Computed values

r2SCAN with HSE06 band edges run on CuAu-ordered CuInS2 in P-4m2, interstitial S, in the growth that favours it most (remark: further charges may be stable) finished: defect formation energy at the valence band maximum (q = 0) = 1.78 eV, defect formation energy at the valence band maximum (q = -1) = 3.46 eV
r2SCAN run on SrB2O4 in Pbcn, (010) surface, ending in 2 O over 2 B finished: E − E_VBM of occupied surface states = 0.55 eV, direction-averaged surface stress (tensile positive) = 0.6 N/m